Computed values

InGaZnO4 (amorphous, quench rate = 3 K/ps), Ga atom (bonded to 5 O; 3.16 Å from the defect) at an O vacancy holding one H (charge -1; as H on metal; the missing O was bonded to 2 Ga and 2 Zn; nearest metals Zn at 1.3 Å, Zn at 1.6 Å, Ga at 2.3 Å, In at 2.8 Å and Ga at 3.2 Å) by HSE06 on r2SCAN geometries (remark: such values missed their lab check; a learned potential made the glass; it may ionize in a larger cell; metals trap two of the electrons, and in HSE06 such forms are almost never as stable as charge +1) -> ⁷¹Ga quadrupole coupling constant (C_Q) -10.5 MHz
(101)-oriented α-cristobalite SiO2 with a single-silanol surface concentration of 4.9 × 10¹⁴ cm⁻², C atom (in C12H33N4Ti; bonded to 2 H, N and C; C-N 1.49 Å, C-C 1.52 Å) of reacted Ti(NEtMe)4 (turned into C12H33N4Ti (with H from the slab, on O)), coverage 0.61 per nm² by r2SCAN+rVV10 (remark: other products may be lower) -> interatomic distance between bonded C and H atoms 1.09 Å, height above the topmost non-hydrogen atom of the adsorbate-free surface 1.7 Å